Calculated properties

We ran DFT-PBE on a nanosheet of Bi2SbScSe2Te4 (in-plane ε_xx = ε_yy = +6%) and found that its hole mass (harmonic mean over directions) is 1.022 m_e, its energy relative to the unstrained cell is 43.30 meV/atom and its mean in-plane stress, positive in tension is 3.198 N/m. We ran PBEsol+D3 on tetragonal CsAuCl3 perovskite in I4/mmm and found that its theoretical smallest direct gap is 0.725 eV. When MoS2Te2W in P3m1, trigonal is calculated with DFT-HSE06, the theoretical band gap is 0.92 eV. We ran GFN1-xTB (tight binding) on GeSiC2 in R3m (at 4 GPa) and found that its volume is 12.3 Å³ per atom. We ran DFT-PBEsol on InN2Y in Cm, monoclinic (+1.2% biaxial strain parallel to (010)) and found that its longest distance from Y to its first shell of neighbours is 2.475 Å and its strain normal to the (010) plane is -0.695 %. We ran RPBE+SOC on a nanosheet of HfSe2 and found that its ionization energy is 5.19 eV. We ran PET-OMAD-S+D3(BJ) (machine-learned potential) on SSeW in P3m1, trigonal and found that its volume is 17.7 Å³ per atom. We ran mBJ on AlBiO3 in R3m, rhombohedral (-1.5% biaxial strain parallel to (0001)) (remark: doubtful) and found that its hole mass (harmonic mean over directions) is 1.528 m_e. We ran DFT-PBEsol on Ge2SiSn in Cm, monoclinic and found that its lattice constant a is 13.61 Å, its lattice constant b is 4.121 Å, its lattice constant c is 11.68 Å, its density is 4.904 g/cm³, its mean distance to the nearest neighbour is 2.480 Å and its β of the conventional cell is 115.1 °. We ran MACE-MPA-0 (machine-learned potential) on BaBiNaO6Zr in P4/nmm, tetragonal and found that its highest zone-centre vibration of the computed cell is 749.5 cm⁻¹ and its energy relative to the F-43m order is -11.14 meV/atom. We ran optB88-vdW on BrCs2F6Se in Fm-3m, cubic and found that its density of states within about 0.2 eV of the Fermi level is 0.428 states/eV per atom. When C4Nb3Ta in P-6m2, hexagonal is calculated with DFT-r2SCAN (remark: doubtful), the density of states within about 0.2 eV of the Fermi level is 0.403 states/eV per atom.